First-principles data

amorphous Ga-Zn oxide (Ga:Zn = 1:2), Ga atom (bonded to 4 O at 1.84 to 1.91 Å), defect-free, quenched sample 6 by LAK on r2SCAN geometries (remark: such values missed their lab check; a learned potential made the glass) → quadrupole coupling C_Q of ⁷¹Ga 14.6 MHz